Calculated properties

Calculations on ordered Rb0.5Na0.5AgSe [No. 12] with PET-OMat-S (machine-learned potential) yield a cell volume per atom of 36.4 Å³ per atom.